{"formula": "clean RuAl(110) surface", "case": "surface Al atom (bonded to 6 Ru and 4 Al, and to I and Hf of the adsorbate; 0.1 Å below the adsorbate-free surface's top heavy atom; one of 2 alike) beside intact adsorbed HfI4, at a coverage of 1.00/nm²", "xc": "PBEsol ΔSCF on r2SCAN+rVV10 geometries", "remark": "its lab check passed, but had no case like this; partly dissociated, with a bond stretched by over 18%", "ΔBE(Al 2p3/2) vs. the substrate peak [eV]": 0.42}
{"formula": "clean NiAl(110) surface", "case": "surface Al atom (bonded to 6 Ni and 4 Al, and to S of the adsorbate; level with the adsorbate-free surface's top heavy atom; one of 2 alike) beside adsorbed atomic S, at a coverage of 1.08/nm²", "xc": "RPBE ΔSCF on r2SCAN+rVV10 geometries", "remark": "its lab check passed, but had no case like this", "ΔBE(Al 2p3/2) vs. the substrate peak [eV]": 0.33}
{"formula": "a-Al₂O₃ with F coverage of 7.2 nm⁻²", "case": "surface Al atom (bonded to F and 3 O; 1.6 Å below the adsorbate-free surface's top heavy atom) beside intact adsorbed AlCl3, at a coverage of 0.90/nm²", "xc": "PBEsol ΔSCF on r2SCAN+rVV10 geometries", "remark": "its lab check passed, but had no case like this; one small patch, and a learned potential made the glass; the surface is metastable, as it has a lower form; a bond of the surface opens", "ΔBE(Al 2p3/2) vs. the substrate peak [eV]": -0.17}
{"formula": "SiO₂ (amorphous, Si-CH₃ coverage 4.1 nm⁻²)", "case": "Al atom (in C4H10Al; bonded to 2 C, and to O of the surface) of reacted AlEt3 (split into C4H10Al (on O) and C2H5 (on Si)), at a coverage of 0.69/nm²", "xc": "HSE06 ΔSCF on r2SCAN+rVV10 geometries", "remark": "not checked against measurements; one small patch, and a learned potential made the glass; other products may be lower", "ΔBE(Al 2p3/2) relative to Al bound to 3 C in TEAl vapor [eV]": 0.25}
{"formula": "bare AlN(10-10)", "case": "surface Al atom (bonded to 3 N, and to C of the adsorbate; 0.1 Å above the adsorbate-free surface's top heavy atom) beside intact adsorbed AlMe3, coverage 1.08 per nm²", "xc": "HSE06 ΔSCF on r2SCAN+rVV10 geometries", "remark": "its lab check passed, but had no case like this; at best metastable, as a reacted form is lower", "ΔBE(Al 2p3/2) vs. the substrate peak [eV]": 0.57}